Compound & Space group & Theory & Remark & E$_{f}$ [eV per atom] \\
\hline
Zn$_{4}$TiSc$_{3}$ & P4/mmm, tetragonal & SOGGA & doubtful: it includes the strain energy of another functional's geometry & -0.3 \\
SnAu$_{2}$BaTe$_{2}$Se$_{2}$ & C2, monoclinic & rSCAN & doubtful: it includes the strain energy of another functional's geometry & -0.7 \\
GeSi$_{4}$C$_{4}$Sn & I$\bar{4}$, tetragonal & AM05+SOC & doubtful: it includes the strain energy of another functional's geometry & 0.2 \\
AlYSi & Cmcm, orthorhombic & GGA-PBEsol & - & -0.5 \\